DFT results

Ni3Ge [Pmmn]; HSE06; theoretical electronic band gap: 0.00 eV
Pt4Cu [R-3m], (10-11) face, 7.1 Å film; PBEsol; theoretical electronic band gap: 0.00 eV
LaNi2Pt2Ga6 [Amm2]; PBEsol; theoretical electronic band gap: 0.00 eV
ScZr4Co5 [P4/mmm], (101) face, 9.2 Å film; PBEsol+DMFT; theoretical electronic band gap: 0.00 eV
Ti5WRu6, (001) slab, about 13 Å thick ({110} on the underlying cubic axes), with Al for the outermost Ru; HSE06; theoretical electronic band gap: 0.00 eV
Y2LuScO6 [P-6m2], (11-20) face, 7.2 Å film; HSE06; theoretical electronic band gap: 4.12 eV
InAl3P3As [Cm], (010) face, 4.0 Å film; r2SCAN+D3(BJ)-ATM; theoretical electronic band gap: 2.43 eV
PtRh3Al4 [Im-3m]; HSE06; theoretical electronic band gap: 0.00 eV
Hf2Zr4PtAu3Ni2Al6 [Cm]; r²SCAN; theoretical electronic band gap: 0.00 eV
TaPt8 [I4/mmm], (110) face, 17.7 Å film; BEEF-vdW; theoretical electronic band gap: 0.00 eV
FeZn2 [I4/mmm]; rMS-RPBEl; theoretical electronic band gap: 0.00 eV
Ni4Al [Imma], (001) surface, 17.8 Å film; HSE06; theoretical electronic band gap: 0.00 eV
InBiS2 [Cm]; GW (G0W0 from HSE06); theoretical electronic band gap: 1.04 eV
YPd3Au4 [Immm]; r²SCAN; theoretical electronic band gap: 0.00 eV
Ba2Sr2Bi2S [I4/mmm]; HSE06; theoretical electronic band gap: 1.09 eV
K3LaF6 [C2/m], (010) face, 6.7 Å film; HISS+SOC; theoretical electronic band gap: 8.08 eV